Simulation summary

formula; system; method; remark; result
F at the Ir(111)/TaN(0001) coincidence interface with N-terminated WC-type TaN; one solute atom per 1.02 nm², matched at 16:13 surface cells, rotated by 13.9°, TaN strained by 2.7% and 2.7%; RPBE; "not checked against measurements; an idealized interface, with no sites tried inside the TaN"; segregation energy at the preferred site with respect to the substitutional position in bulk Ir (negative = exothermic) -3.43 eV
Al at the coincidence interface of Ir(111) with Al-terminated α-Al2O3(0001); most stable interstitial site, one solute atom per 0.77 nm², matched at 3:1 surface cells, rotated by 30°, Al2O3 strained by -1.1% and -1.1%; r2SCAN; "not checked against measurements; an idealized interface, with no sites tried inside the Al2O3; the cell's two interfaces act on each other across the thin layer"; energy change on moving the solute from a substitutional site in bulk Ir to the segregation site -0.96 eV
fcc Ir Σ7 (321)[-111] symmetrical tilt boundary containing Mo; one solute atom per 0.83 nm²; PBEsol; the same calculation in r2SCAN missed its lab check; segregation energy at the preferred site with respect to the substitutional position in bulk Ir (negative = exothermic) -0.01 eV
Mn-doped Ir(111)/bilayer graphene coincidence interface; substituting on the most open Ir site, one solute atom per 0.83 nm², matched at 13:16 surface cells, rotated by 13.9°, graphene strained by -0.5% and -0.5%; r²SCAN+rVV10; "not checked against measurements; an idealized interface, with no sites tried inside the graphene"; energy change on moving the solute from a substitutional site in bulk Ir to the segregation site -0.24 eV
Mn at the coincidence heterointerface of Ir(111) on Si-terminated 3C-SiC(111); substituting on the most compressed Ir site, one solute atom per 0.77 nm², matched at 4:3 surface cells, rotated by 30°, SiC strained by 1.9% and 1.9%; r2SCAN; "not checked against measurements; an idealized interface, with no sites tried inside the SiC"; energy change on moving the solute from a substitutional site in bulk Ir to the segregation site -0.04 eV
nickel at the coincidence-lattice interface of iridium (111) with the oxygen-terminated (0001) face of α-quartz SiO2; substituting for Ir 0.9 Å from the interface plane, one solute atom per 0.83 nm², matched at 13:4 surface cells, rotated by 13.9°, SiO2 strained by -0.4% and -0.4%; r2SCAN; "not checked against measurements; an idealized interface, with no sites tried inside the SiO2; the partner has distorted; may depend strongly on the coverage"; energy change on moving the solute from a substitutional site in bulk Ir to the segregation site -0.57 eV